Simulation summary

We ran LDA (VWN) on Ta₂NbSi₂ (space group P4/mbm, no. 127) (remark: doubtful: it includes the strain energy of another functional's geometry) and found that its energy of mixing from Nb3Si2 and Ta3Si2 in the P4/mbm structure is 16.55 meV/atom.
We ran DFT (PBEsol) on Ca₂AuAs (space group Fm3̄m, no. 225) (remark: without LO-TO splitting) and found that its highest zone-center phonon frequency is 195 cm⁻¹.
When NbOsP (space group F-43m) is calculated with DFT (PBEsol), the shear modulus (Hill average) is 74.98 GPa, the Young's modulus (Hill average) is 202.6 GPa, the elastic constant C11 is 301.8 GPa, the elastic constant C12 is 189.7 GPa, the elastic constant C44 is 91.09 GPa and the Poisson's ratio (Hill average) is 0.351.
When CdI2-type VI₂ (space group P3̄m1, no. 164) (+1.5% uniaxial strain along [1-100]) is calculated with MACE-MPA-0+D3(BJ) (machine-learned potential), the volume is 32.7 Å³ per atom.
We ran HSE06 hybrid DFT on Li₂ZnPbO₄ (space group I4̄2m, no. 121) (on the lattice of Li2CdPbO4) and found that its mean distance to the nearest neighbour is 2.051 Å and its mean distance from the Zn site to its 4 nearest neighbours is 2.042 Å.
We ran r2SCAN meta-GGA on SrCa3Te2S2 (space group Cmmm) (+1.5% biaxial strain in the (001) plane, other dimensions held) (remark: without LO-TO splitting) and found that its highest zone-center phonon frequency is 255 cm⁻¹.
We ran r2SCAN-L on ordered Mo₀.₈W₀.₂ (space group P1̄, no. 2) and found that its density of states within about 0.4 eV of the Fermi level is 0.627 states/eV per atom.
When CoSb2-type IrN₂ (+1.2% biaxial strain in the (010) plane) is calculated with HISS, the calculated smallest direct gap is 2.161 eV, the energy relative to the unstrained cell is 8.484 meV/atom and the mean in-plane stress, positive in tension is 12.39 GPa.
When RbLiGeF₆ (space group P312, no. 149) is calculated with r2SCAN+D3(BJ)-ATM, the formation energy is -2.99 eV per atom.
When Ca₃YAl₈ (space group P3m1, no. 156) is calculated with PET-OMat-S (machine-learned potential), the elastic constant C44 is 43.50 GPa, the Poisson's ratio (Hill average) is 0.196, the longitudinal speed of sound in a polycrystal is 6.616 km/s, the transverse speed of sound in a polycrystal is 4.069 km/s and the elastic Debye temperature is 482.9 K.
We ran DFT (PBEsol) on V3WGa2C2 (space group P3m1) and found that its bulk modulus is 201 GPa.
We ran DFT (PBEsol) on Pb₄ZnS₅ (space group I4, no. 79) (on the lattice of Pb4CdS5) and found that its calculated band gap is 0.96 eV.
We ran DD-r2SCANH+SOC on BaYCuSe₃ (space group Cmcm, no. 63) (-3% biaxial strain in the (001) plane) and found that its calculated band gap is 1.87 eV.
When Ca₂Pt₅AuAl₄ (space group Cmmm, no. 65) (+1.5% uniaxial strain along [001]) is calculated with optB88-vdW, the volume is 18.4 Å³ per atom.
We ran DFT-LDA on HfTiO4 (space group I41md) and found that its calculated smallest direct gap is 2.538 eV.
When Li₂MgZnSb₂ (space group P4̄m2, no. 115) is calculated with DFT (PBEsol), the elastic constant C13 is 27.87 GPa, the elastic constant C33 is 72.74 GPa, the elastic constant C44 is 30.67 GPa, the Poisson's ratio (Hill average) is 0.238, the longitudinal speed of sound in a polycrystal is 4.291 km/s and the transverse speed of sound in a polycrystal is 2.517 km/s.